[r2SCAN+SOC] NbWS2Te2, sheet (remark: doubtful): workfunction = 5.0 eV
[PBEsol+DMFT] Cr3Al4 (I4/mmm), (100) surface, 4.5 Å film: computed bandgap energy = 0.0 eV
[HSE06 hybrid DFT] trigonal C6 Si4 Ta1 Ti1 (P3m1), neutral C monovacancy (site 6 of 6), 48-atom cell: electronic DOS in a window of about ±0.4 eV centered on the Fermi energy = 0.117 states/eV per atom
[DFT (PBEsol)] CrMn2Al (P4/mmm), (110) surface, 4.0 Å film (remark: doubtful): magnetic moment per atom = 0.7 μB/atom
[PBEsol+DMFT] Cs1 S3 V1, (100) film, about 10 Å thick (on the ordered crystal's own axes): largest lasting magnetic moment of any d shell in the paramagnetic regime = 0.973 μB, maximum short-time (τ = 0) d-shell moment = 1.942 μB
[DFT (PBEsol)] tetragonal Hf1 Se8 Si2 Zr1 (I-4): ΔHf = -0.7 eV/atom
[DFT (PBEsol)] hexagonal Ag1 Gd1 Ge1 (P-62m): magnetic moment per atom = 2.3 μB/atom
[DFT (PBEsol)] Ca3CoIn3Sn2 (P-62m), neutral Sn-on-Ca antisite, 27-atom cell, from the pure elements: formation energy E_f = 0.9 eV
[DFT-LDA] Na2CoS2 (Ibam), As substituting for S, 1 in 12 (remark: doubtful: it includes the strain energy of another functional's geometry): substitutional energy = 1.4 eV
[DFT (PBEsol)] cubic Co4 In1 Se8 (F-43m), substitutional Bi on the In site, 1 in 4: electronic DOS in a window of about ±0.4 eV centered on the Fermi energy = 0.637 states/eV per atom
[r2SCAN+D3(BJ)] tetragonal Ga1 Li1 O4 Zn2 (I-42m), neutral Zn monovacancy, 32-atom cell, from the pure elements: formation energy E_f = 6.5 eV
[DFT (PBEsol)] Ge1 Ru2 Ta1, (100) film, about 8 Å thick (on the ordered crystal's own axes), with Cu for the outermost Ru: mean nearest-neighbour distance = 2.583 Å, thickness t measured between outermost atomic centres = 6.143 Å, distance from a substituent to the closest unsubstituted atom of the slab = 2.617 Å
[HISS] HfNb2Ga2 (P4/mbm), (100) surface, 10.5 Å film (remark: doubtful: it includes the strain energy of another functional's geometry): surface formation energy = 2.8 J/m^2
[DFT (PBEsol)] tetragonal Al5 Co2 Ni2 Ru1 (P4mm): ΔHf = -0.6 eV/atom
[DFT-LDA] cubic BaFeO3 (Pm-3m), substitutional Cs on the Ba site, 1 in 8: total spin magnetic moment of the cell = 28.59 μB, maximum local spin moment = 2.804 μB
[r2SCAN meta-GGA] monoclinic Cu2 In1 Pt3 (C2/m), substitutional Ni on the Pt site (next to 6 Cu, 2 In and 4 Pt), 1 in 18: unit-cell parameter a = 4.062 Å, lattice parameter b = 12.11 Å, c lattice constant = 7.123 Å, mean dopant–neighbour distance over the 12 closest atoms = 2.696 Å, ΔV/V (per-atom volumes) = -0.811 %